First-principles data

N8H22P6O18 [P-1, triclinic] by r2SCAN+rVV10 => mean Bader basin volume (P) 2.9 Å³, mean Bader basin volume (O) 17.6 Å³, mean Bader basin volume (N) 13.6 Å³, mean Bader basin volume (H) 2.4 Å³
Tl2PuSnTe4 [P2/m], 119Sn Mössbauer spectrum by r2SCAN+rVV10 => isomer shift against CaSnO3 or SnO2 (Sn) 3.17 mm/s, quadrupole splitting (Sn) -0.37 mm/s, field gradient Vzz (Sn) 4.40 ×10²¹ V/m², field gradient's asymmetry (Sn) 0.21
Pu2ON [R-3m, rhombohedral] by DFT-r2SCAN => nearest neighbours (Pu–N) 2.47 Å, nearest neighbours (Pu–O) 2.49 Å
thallium copper magnesium chloride (Tl2CuMgCl5) [Cmc21, orthorhombic] by r2SCAN+rVV10 => calculated least direct gap with spin-orbit coupling 1.86 eV
ZrTi4 [I4/m] by DFT-r2SCAN => quadrupole coupling size (Ti) 6.61 MHz, highest NQR line (Ti) 1.33 MHz
strontium manganese bromide (Sr3MnBr8) [C222, orthorhombic] by r2SCAN+U+rVV10 => electrons per atom (filled shells, Mn 3d) 5.2, band centre from the valence band top (filled shells, Mn 3d) -2.99 eV, electrons per atom (filled shells, Br 4p) 5.7, band centre from the valence band top (filled shells, Br 4p) -1.52 eV
rubidium gold iodide (RbAuI3) [C2/m, monoclinic] by r2SCAN+rVV10 => distance to the next valence band 0.26 eV
SrMn3O13P3 [P21/m, monoclinic] by r2SCAN+U => bulk modulus 86 GPa
ZnInGaBr4 [P21/m] by r2SCAN+rVV10 => quadrupole coupling size (In) 39.1 MHz, highest NQR line (In) 6.51 MHz, field gradient Vzz (Ga) 2.67 ×10²¹ V/m², field gradient's asymmetry (Ga) 0.13, quadrupole coupling size (Ga) 11.0 MHz, highest NQR line (Ga) 5.53 MHz
YMg2Pd4In intermetallic [R-3m, rhombohedral] by DFT-r2SCAN => elastic constant (C11) 162 GPa, elastic constant (C12) 87.1 GPa, elastic constant (C13) 74.8 GPa, elastic constant (C33) 166 GPa, elastic constant (C44) 22.7 GPa, elastic constant (C14) -14.1 GPa
alpha-NaMnO2 [C2/m] by r2SCAN+U => shear modulus 70.1 GPa, Young's modulus 172 GPa, Poisson ratio 0.23, density 4.23 g/cm³, hydrostatic bulk modulus 95.9 GPa, universal anisotropy index 0.82; vs lab value: NaMnO2 (β, Pmmn): density = 4.2 g/cm³
La7RhPt4 intermetallic [Cm, monoclinic] by DFT-r2SCAN => calculated band gap 0.0 eV